With r²SCAN, we obtain for NiAl₈ [I4/mmm, No. 139] an unscreened Drude ħω_p of 8.26 eV, a smallest principal Drude plasma energy ħω_p of 7.81 eV, a lowest plasmon energy ħω_pl of 16.39 eV, a plasmonic quality factor −ε1/ε2 at 633 nm of 1.0, a solar absorptivity of the opaque material of 18 % and a visible light transmittance of a 10 nm film of 11 %.
With r²SCAN, we obtain for Ca₃YAl₈ [P3m1, No. 156] an unscreened Drude ħω_p of 4.16 eV, a smallest principal Drude plasma energy ħω_p of 4.07 eV, a lowest plasmon energy ħω_pl of 13.45 eV, a plasmonic quality factor −ε1/ε2 at 633 nm of 0.06, a solar absorptivity of the opaque material of 35 % and a visible light transmittance of a 10 nm film of 21 %.
Calculations on YPd₁₅In₄ [P4/mmm, No. 123] with r²SCAN yield an unscreened Drude ħω_p of 3.80 eV, a smallest principal Drude plasma energy ħω_p of 2.82 eV, a plasmonic quality factor −ε1/ε2 at 633 nm of 0.19, a solar absorptivity of the opaque material of 39 %, a visible light transmittance of a 10 nm film of 21 % and a width of the hyperbolic region of 0.00 eV.
With r²SCAN, we obtain for Au₅ZnSn [P4/mmm, No. 123] an unscreened Drude ħω_p of 7.05 eV, a smallest principal Drude plasma energy ħω_p of 6.87 eV, a plasmonic quality factor −ε1/ε2 at 633 nm of 1.4, a solar absorptivity of the opaque material of 22 %, a visible light transmittance of a 10 nm film of 28 % and a width of the hyperbolic region of 0.00 eV.
Calculations on PdAu₄Zn [C2/m, No. 12] with r²SCAN yield an unscreened Drude ħω_p of 7.45 eV, a smallest principal Drude plasma energy ħω_p of 7.22 eV, a plasmonic quality factor −ε1/ε2 at 633 nm of 0.79, a solar absorptivity of the opaque material of 28 %, a visible light transmittance of a 10 nm film of 37 % and a width of the hyperbolic region of 0.00 eV.
Calculations on ordered Ba₀.₅Ca₀.₅Rh₂ [F-43m, No. 216] with r²SCAN yield an unscreened Drude ħω_p of 4.30 eV, a lowest plasmon energy ħω_pl of 8.83 eV, a plasmonic quality factor −ε1/ε2 at 633 nm of 0.72, a solar absorptivity of the opaque material of 35 %, a visible light transmittance of a 10 nm film of 30 % and an average interband contribution to Im(ε) in the 800–2500 nm range of 47.
Calculations on HoNiGe₃ [Cmmm, No. 65] with r²SCAN yield an unscreened Drude ħω_p of 4.22 eV, a smallest principal Drude plasma energy ħω_p of 2.55 eV, a lowest plasmon energy ħω_pl of 16.70 eV, a solar absorptivity of the opaque material of 44 %, a visible light transmittance of a 10 nm film of 21 % and a width of the hyperbolic region of 0.00 eV.
Calculations on ScMgZr [P4/nmm, No. 129] with r²SCAN yield an unscreened Drude ħω_p of 2.98 eV, a smallest principal Drude plasma energy ħω_p of 1.99 eV, a lowest plasmon energy ħω_pl of 13.85 eV, a plasmonic quality factor −ε1/ε2 at 633 nm of 0.17, a solar absorptivity of the opaque material of 39 % and a visible light transmittance of a 10 nm film of 21 %.
Calculations on Sc₃RhPt₃ [R-3, No. 148] with r²SCAN yield an unscreened Drude ħω_p of 3.35 eV, a smallest principal Drude plasma energy ħω_p of 2.89 eV, a lowest plasmon energy ħω_pl of 12.16 eV, a plasmonic quality factor −ε1/ε2 at 633 nm of 0.19, a solar absorptivity of the opaque material of 41 % and a visible light transmittance of a 10 nm film of 29 %.
Calculations on Sr₃Zn₈ [Immm, No. 71] with r²SCAN yield an unscreened Drude ħω_p of 4.76 eV, a smallest principal Drude plasma energy ħω_p of 3.85 eV, a lowest plasmon energy ħω_pl of 10.49 eV, a plasmonic quality factor −ε1/ε2 at 633 nm of 1.5, a solar absorptivity of the opaque material of 26 % and a visible light transmittance of a 10 nm film of 40 %.
With r²SCAN+U, we obtain for SrCu3Rh4O12 [Im-3] an unscreened Drude ħω_p of 1.80 eV, a solar absorptivity of the opaque material of 67 %, a visible light transmittance of a 10 nm film of 41 % and an average interband contribution to Im(ε) in the 800–2500 nm range of 7.7.
With r²SCAN, we obtain for La₃Zn₂Ge [P-3m1, No. 164] an unscreened Drude ħω_p of 3.04 eV, a smallest principal Drude plasma energy ħω_p of 2.98 eV, a lowest plasmon energy ħω_pl of 12.26 eV, a plasmonic quality factor −ε1/ε2 at 633 nm of 0.27, a solar absorptivity of the opaque material of 42 % and a visible light transmittance of a 10 nm film of 25 %.